Computed values

Task: estimate the HSE06 on r2SCAN geometries result for an O atom (bonded to 1 In, 2 Ga and 1 Zn; 3.46 Å from the defect) at interstitial H (charge -1; as H on metal; nearest metals Ga at 1.6 Å, Zn at 1.7 Å, In at 3.3 Å, Ga at 3.4 Å and In at 3.4 Å) in amorphous InGaZnO4 of low density (5.24 g/cm³) (remark: such values missed their lab check; a learned potential made the glass; usually not the lowest form at this charge).
Answer: ¹⁷O quadrupole coupling C_Q (eQV_zz/h) -2.91 MHz

Q: What does ωB97M-V/SMD//B3LYP-D4 give for the first intermediate in the aqueous cleavage of the Si-Si bond of SiH2(OH)-SiH2BH3⁻ (a cluster model of boron-doped silicon) by OH⁻ (3 further explicit waters, etchant at 1 mol/L, associative path; at this point: adduct) (remark: continuum solvation is poor at so high a charge)?
A: The Si–Si(leaving group) Wiberg bond index is 0.95, the IAO partial charge of the central Si is 0.83 e and the partial charge on the leaving silicon from intrinsic atomic orbital analysis is 0.25 e.

Task: estimate the optB88-vdW//rev-vdW-DF2 result for splitting of chemisorbed SiCl2F2 into adsorbed SiClF2 and a chlorine adatom on Si-terminated C54-type TiSi2(111) (remark: not checked against measurements).
Answer: energy change of the surface reaction, each species adsorbed on its own -0.47 eV

Q: What does rev-vdW-DF2 give for the band of the O-H stretch of weakly hydrogen-bonded OH bonded to Si (one mode per cell) at the reacting site after the step O-H* + SiHCl3 → O-SiHCl2* + HCl on OH-terminated amorphous SiO2 (4.1 OH nm⁻²) (simulation cell of 1.5 nm²) (remark: not checked against measurements; one small patch, and a learned potential made the glass; the product may have lower forms)?
A: The IR band intensity per simulation cell (electric field along the surface normal) is 18 km/mol.

Q: What does LAK ΔSCF on r2SCAN geometries give for an O atom (neighbours Ga at 1.85 Å (which has 4 O), Ga at 1.88 Å (4 O), In at 2.12 Å (5 O); 3.12 Å from the defect) at an O vacancy (charge +2; the missing O was bonded to 1 In and 2 Ga; nearest metals Ga at 2.2 Å, In at 2.6 Å, Ga at 3.0 Å, Zn at 3.4 Å and In at 3.5 Å) in amorphous phase of In-Ga-Zn-O with 1:3:2 cation stoichiometry (remark: not checked against measurements; a learned potential made the glass; includes a lasting rearrangement of the glass; without the cell's charged background, about 0.2 eV higher per unit of positive charge)?
A: The O 1s BE shift vs. mean O BE of the defect-free film is 0.32 eV.

Q: What does r2SCAN ΔSCF on r2SCAN+rVV10 geometries give for an O atom (in HO2; bonded to O, and to 2 Hf of the surface) of reacted H2O2 (split into HO2 (on Hf) and H (on O)) on pristine monoclinic HfO2(-111) (adsorbed at a surface density of 0.76 × 10¹⁴ per cm²) (remark: not checked against measurements; other products may be lower; less sure, as electrons probably drifted into a level that the hole pulls down)?
A: The BE(O 1s) − BE(O 1s of O bonded to H and O in gaseous H2O2) is -3.51 eV and the final-state (screening) part of the O 1s shift (relative to O bonded to H and O in gaseous H2O2) is -3.19 eV.

Q: What does RPBE give for nickel at the coincidence-lattice interface of molybdenum (110) with the (0001) face of β-phase Si3N4 (A = 1.05 nm² per solute, coincidence lattice of 15:2 surface meshes, azimuthal rotation 19.5°, Si3N4 strained by 3.6% and 1.5%) (remark: the same calculation in r2SCAN missed its lab check; an idealized interface, with no sites tried inside the Si3N4; the fracture surfaces are metastable; includes a transfer of charge that parted faces wouldn't have)?
A: The ΔW_sep per solute atom (Rice-Wang), solute on the Si3N4 fracture surface, negative for embrittlement is 0.21 eV.

Q: What does DFT (r2SCAN) give for C_Si-O_C in 4H-SiC (4H host, complex of charge 0 spanning the Si site (4 C atoms 1.88–1.89 Å away) and the C site (4 Si atoms 1.88–1.90 Å away))?
A: The Bader charge of one C atom 1.5 Å from the defect center is -0.28 e, the C Bader charge (mean of 3 atoms, 2.1 Å from defect centre) is -2.06 e, the Si Bader charge (mean of 3 atoms, 2.6 Å from defect centre) is 2.80 e, the Si Bader charge (mean of 3 atoms, 3.7 Å from defect centre) is 2.73 e, the C Bader charge (mean of 2 atoms, 3.8 Å from defect centre) is -2.74 e and the C Bader charge (mean of 2 atoms, 4.1 Å from defect centre) is -2.74 e.